## triclinic Ba2VSeS4 (P-1)
DFT-HSE06 results
calculated E_gap: 2.02 eV